Formula  Space group  Case  Theory  Remark  Result
AlN (aluminum nitride)  -  germanium incorporated on the nitrogen sublattice, N↑ − N↓ equivalent to 2 μB at q = +1 and 1 μB at q = 0  HISS  such values missed their lab check  Eem^vert (e⁻ capture, initial q = +1) 3.01 eV; E_opt (vertical), electron photoionization to the conduction band from charge 0 4.69 eV; vertical photoluminescence energy for hole capture at charge 0 1.93 eV; vertical optical ionization energy, hole to the valence band, initial charge state +1 3.61 eV
amorphous Ga2O3  -  O atom (bonded to 3 Ga at 1.81 to 1.97 Å), defect-free, quenched sample 4  r2SCAN with semicore states  such values missed their lab check; a learned potential made the glass  ¹⁷O quadrupolar coupling constant C_Q 5.57 MHz
amorphous indium gallium oxide with an atomic In:Ga ratio of 1:1  -  Ga atom (neighbours O at 1.80, 1.83, 1.87 and 1.91 Å; nearest metal Ga at 3.07 Å), undefected host, quenched structure no. 1  HSE06 ΔSCF on r2SCAN geometries  not checked against measurements; a learned potential made the glass  EB(Ga 2p) − ⟨EB(Ga 2p, defect-free film)⟩ 0.29 eV
a free-standing (111) film of 5 cation layers cut from polar orthorhombic (Pca21) HfO2  -  polar axis c, with 3 H2O taken up on each face per 45 Å² cell  PBEsol on r2SCAN+rVV10 geometries  the same calculation in r2SCAN+rVV10 missed its lab check; includes the effect of the field from its faces' net charge  adsorption energy per H2O relative to the bare film (negative if favorable) -1.311 eV
hydroxylated α-Al2O3(0001), with 15.3 bridging OH per nm²  -  recoil ejection of OH from the surface, kick along the outward normal to the group OH as a whole, which has 2 O-Al bonds to the surface and whose O lies 0.86 Å below the highest atom, 1.37 nm² cell at 0 K  PBEsol on r2SCAN geometries  not checked against measurements  frozen-geometry removal energy E_rem of neutral OH 6.91 eV
gas-phase dissociative electron attachment e⁻ + BMe2(NCO) → BMe(NCO)⁻ + CH3  -  -  B2GP-PLYP-D3(BJ)//ωB97X-D3(BJ)  not checked against measurements  0 K thermochemical limit for the reaction 3.80 eV
the aqueous cleavage of the Ga-O bond of Ga(OH)2(H2O)-OIn(OH)2(H2O) (a cluster model of an oxide of In, Ga, Zn or Sn, such as IGZO or ITO) by H3PO4  -  3 further explicit waters, etchant at 1 mol/L, a path on which the metal first binds the new group  ωB97M-V/C-PCM//B3LYP-D4  this method missed its lab check; the change with temperature is unreliable; the metal has fewer neighbors than in many solids, so may react far more easily than its film; the metal may hold too few waters; ωB97M-V's barriers on metals are below measured ones; forms with a further bridge, which can be much lower, were left out  log10 of the per-bond transition state theory rate in s⁻¹ at 80 °C in 1 M etchant 7.4; log10 of the per-bond transition state theory rate in s⁻¹ at 160 °C in 1 M etchant 8.4
protonolysis reaction SiHCl3(g) + (CH3)3CNH2(g) → SiCl3NHC(CH3)3(g) + H2(g)  -  -  transition-state theory with Eckart tunneling on CCSD(T)//ωB97X-D3(BJ)  the same calculation in ωB97M-V missed its lab check on rates  log₁₀ of the second-order rate constant (cm³ molecule⁻¹ s⁻¹) in the infinite-pressure limit at 100 °C -35.7; log₁₀ of the second-order rate constant (cm³ molecule⁻¹ s⁻¹) in the infinite-pressure limit at 200 °C -31.6; log₁₀ of the second-order rate constant (cm³ molecule⁻¹ s⁻¹) in the infinite-pressure limit at 300 °C -28.8; log₁₀ of the second-order rate constant (cm³ molecule⁻¹ s⁻¹) in the infinite-pressure limit at 400 °C -26.8
TiN(100) (clean surface)  -  F atom (bonded to Ti of the surface) of reacted hexafluorobutadiene (split into C4F5 (on Ti) and F (on Ti)), θ = 0.86 nm⁻²  RPBE ΔSCF on r2SCAN+rVV10 geometries  its lab check passed, but had no case like this; other products may be lower  F 1s core-level binding energy relative to EF (calibrated against one experimental peak) 683.83 eV
a-In-Zn-O (In:Zn = 1:5) containing an H_i defect  -  sample #2, 150 atoms  HSE06 hybrid DFT  a learned potential made the glass; the activation energy is too high, to judge by measurements  long-range migration barrier from the lowest-energy site, charge state +1 1.30 eV
BH2Cl adsorbed on Ir(111)  -  -  RPBE//rev-vdW-DF2  the same calculation in rev-vdW-DF2 missed its lab check on binding energies  harmonic ΔG_ads at 200 °C, 10 Pa 0.00 eV; harmonic ΔG_ads at 300 °C, 10 Pa 0.25 eV; harmonic ΔG_ads at 400 °C, 10 Pa 0.51 eV
InGaZnO4 (IGZO)  P2/m, monoclinic  zinc vacancy defect, Ga and Zn ordered in rows, charge -1, spin 1/2, about Cs symmetry, nucleus: In with 6 O at 2.13 to 2.23 Å, 2.21 Å from the atom with the most spin, mean of 2 alike  HSE06 hybrid DFT  this charge is never the stable one; the isotropic part lacks core polarization  smallest-magnitude principal value of the ¹¹⁵In hyperfine tensor -170 MHz; A(¹¹⁵In) principal value (second largest in magnitude) -173 MHz; principal ¹¹⁵In hyperfine coupling constant of largest magnitude -175 MHz
cyclo[CCH(O)CH2CH2CCHCH2CH](ads) + O(ads) → cyclo[CCH(O)CH2CH2CCHCHCH](ads) + OH(ads) on Rh(211)  -  -  rev-vdW-DF2  this method missed its lab check  ETS − EIS, with the reactants adsorbed separately as the initial state 1.42 eV
monoclinic ZrO2, space group P21/c, doped with nickel (3.12% of cation sites) and containing 1.56% compensating oxygen vacancies  -  relaxed lattice parameters and positions (zero stress), one Zr31NiO63 SQS, no configurational averaging  r2SCAN+rVV10  not checked against measurements  arithmetic mean of the Voigt and Reuss bulk moduli 182 GPa; arithmetic mean of the Voigt and Reuss shear moduli 88 GPa
Be2Nb3  P4/mbm, tetragonal  structure optimized with r2SCAN  r2SCAN+SOC  -  vF (Fermi-surface average) 3.78 ×10⁵ m/s
Al,Ce-codoped t-Hf0.5Zr0.5O2 (P42/nmc) with 12.5% Al and 6.25% Ce on the cation sublattice and 3.12% of O sites vacant for charge compensation  -  relaxed lattice parameters and positions (zero stress), one Hf13Zr13Al4Ce2O62 SQS, no configurational averaging  r2SCAN+rVV10  the tetragonal cell is distorted, and is tetragonal only on average  effective coordination of Al atoms 4.3; average bond length of Al 1.819 angstrom; effective coordination of Hf atoms 6.6; average bond length of Hf 2.133 angstrom; effective coordination of Zr atoms 6.3; average bond length of Zr 2.133 angstrom
an isolated pair of neutral O and Ar atoms  -  lowest electronic state found, spin-unrestricted  scalar-relativistic r2SCAN  -  N↑ − N↓ at 0.8 Å separation 0.00; N↑ − N↓ at 0.9 Å separation 0.00; N↑ − N↓ at 1 Å separation 0.00; N↑ − N↓ at 1.1 Å separation 0.00; N↑ − N↓ at 1.2 Å separation 0.00; N↑ − N↓ at 1.3 Å separation 0.00
CO⁺ + Mo(CO)3(N2) + 2e⁻ fragmentation channel of gas-phase Mo(CO)4(N2) under electron impact  -  -  ωB97M-V//ωB97X-D3(BJ)  not checked against measurements  0 K thermochemical limit for the reaction 15.69 eV
gaseous HfF3(NMe3)  -  name: trifluoro(trimethylamine)hafnium  ωB97M-V//ωB97X-D3(BJ)  not checked against measurements  adiabatic ionization energy (AIE) 5.29 eV
elementary step CHNH2* + * → NH2* + CH* on Ru(10-15)  -  -  r2SCAN+rVV10//rev-vdW-DF2  not checked against measurements  energy change of the surface reaction, each species adsorbed on its own -1.33 eV
SiO2(101) (α-cristobalite, 4.9 Si–CH3 nm⁻²)  -  Sn atom (in C4H12N2Sn, which has no bond to the surface; bonded to 2 N) of reacted Sn(NMe2)4 (split into C7H21N3Sn (with CH3 from the slab, with no bond to the surface) and C2H6N (on Si)), θ = 0.61 nm⁻²  PBEsol ΔSCF on r2SCAN+rVV10 geometries  not checked against measurements; other products may be lower  core-level Sn 3d5/2 binding-energy shift (relative to Sn bonded to 4 N in gaseous Sn(NMe2)4) -1.34 eV
surface reaction NH2_ads + O_ads → NH_ads + OH_ads on Si-terminated Mo3Si(110)  -  -  rev-vdW-DF2  -  N–H distance in the transition state, breaking bond 2.19 angstrom; forming H-O bond distance at the TS 0.98 angstrom; rigid-slab imaginary frequency at the first-order saddle point, given as a positive number 100 cm-1; transition-state net Bader charge of the adsorbate -2.03 e; ZPE difference between transition state and initial state -0.07 eV
the aqueous equilibrium [Ni(H2O)6]²⁺ + P2O7⁴⁻ ⇌ [Ni(P2O7)(H2O)4]²⁻ + 2 H2O  -  ligand, in any protonation state: pyrophosphate  ωB97M-V/SMD//B3LYP-D4 with no outer waters  this method missed its lab check; the method's mean absolute error on like measurements is 8.1 log units  log K for binding at 25 °C 28.6; standard Gibbs energy of reaction (ΔrG°) at 25 °C -163.0 kJ/mol
5-layer stack of BN in Ab Ca Bc Ab Ba stacking  -  registry given bottom first, anions in caps  r2SCAN+rVV10  not checked against measurements  interlayer binding energy per van der Waals gap 21.48 meV/Å^2; potential step (top vacuum minus bottom vacuum) -368.9 mV; vertical electric polarisation P_2D (upwards taken as positive) -3.266 pC/m